Simulation summary

Calculations on a Cl atom (bonded to Si of the surface) of reacted BCl3 (split into BCl2 (on O) and Cl (on Si)) on dried a-SiO2 slab with a free OH coverage of 1.4 nm⁻² and strained Si exposed at the surface (coverage 0.69 per nm²) with r²SCAN on r²SCAN+rVV10 geometries (remark: one small patch, and a learned potential made the glass; the surface is metastable, as it has a lower form; other products may be lower) yield a Cl Bader charge (ground state) of -0.75 e, a q_Bader(Cl) with the core hole (hole charge included) of 0.05 e and an increase in the adsorbate's Bader electron population with the core hole (an overestimate of the charge transfer) of 0.19.
With r²SCAN on r²SCAN+rVV10 geometries, we obtain for a Cl atom (bonded to Mo; accepting 2 H bonds from O; one of 4 alike) of intact adsorbed MoOCl4 on OH-terminated amorphous Al2O3 (7.2 OH nm⁻²) (coverage 0.90 per nm²) (remark: one small patch, and a learned potential made the glass; the surface is metastable, as it has a lower form) a Cl Bader charge (ground state) of -0.49 e and a spread of the Cl 2p3/2 initial-state shifts across like atoms (highest minus lowest) of 0.22 eV.
Calculations on a Cl atom (bonded to Ti, and to 2 Ru of the surface; one of 2 alike) of intact adsorbed TiCl4 on bare Ru(0001) (coverage 0.99 per nm²) with r²SCAN on r²SCAN+rVV10 geometries yield a Cl Bader charge (ground state) of -0.57 e, a q_Bader(Cl) with the core hole (hole charge included) of -0.06 e, an increase in the adsorbate's Bader electron population with the core hole (an overestimate of the charge transfer) of 0.61 and a spread of the Cl 2p3/2 initial-state shifts across like atoms (highest minus lowest) of 0.11 eV.
Calculations on a Cl atom (in Cl2MoO; bonded to Mo; Cl-Mo 2.23 Å) of reacted MoOCl4 (split into Cl2MoO (on Si) and 2 × Cl (on Si)) on p(2×2) asymmetric-dimer reconstruction of clean Si(100) (coverage 0.85 per nm²) with r²SCAN on r²SCAN+rVV10 geometries (remark: other products may be lower) yield a Cl Bader charge (ground state) of -0.48 e.